Simulation summary

1. beta-Mo₈O₂₃: r2SCAN+U single-crystal elastic constant C11 235 GPa, single-crystal elastic constant C12 59.7 GPa, single-crystal elastic constant C13 108 GPa, single-crystal elastic constant C22 99.1 GPa, single-crystal elastic constant C23 50.8 GPa, single-crystal elastic constant C33 183 GPa
2. SrLaInO4 [Pca21]: r2SCAN single-crystal elastic constant C44 47.6 GPa, single-crystal elastic constant C55 59.3 GPa, single-crystal elastic constant C66 57.2 GPa